First-principles data

low-density non-crystalline InGaZnO4 (mass density 5.24 g/cm³), Zn atom (neighbours O at 1.88 and 2.19 Å; H at 1.68 Å; nearest metal Ga at 2.54 Å; 1.68 Å from the defect) at an O vacancy holding one H (charge 0; as H on metal; the missing O was bonded to 1 In and 2 Zn; nearest metals Zn at 1.9 Å, In at 2.4 Å, Zn at 2.9 Å, Ga at 3.1 Å and Ga at 3.4 Å); HSE06 on r2SCAN geometries (remark: a learned potential made the glass; the structure isn't a minimum in HSE06; this form is never the stable one in HSE06); net s spin on the atom (in its PAW sphere) 0.078 electrons; net p spin on the atom (in its PAW sphere) 0.083 electrons; net d spin on the atom (in its PAW sphere) 0.005 electrons
amorphous InGaZnO_x (In/Ga/Zn molar ratio 1/2/1), In atom (neighbours O at 2.11, 2.19, 2.19, 2.26, 2.29 and 2.35 Å; nearest metal Ga at 3.12 Å; 4.2 Å from the defect) at an O vacancy holding one H (charge 0; as H on metal; the missing O was bonded to 1 In and 2 Ga; nearest metals In at 1.7 Å, Ga at 1.8 Å, In at 2.7 Å, Ga at 2.8 Å and Ga at 3.3 Å); LAK on r2SCAN geometries (remark: a learned potential made the glass; it may ionize in a larger cell; this form is never the stable one in HSE06); net s spin on the atom (in its PAW sphere) 0.005 electrons; net p spin on the atom (in its PAW sphere) 0.002 electrons; net d spin on the atom (in its PAW sphere) 0.000 electrons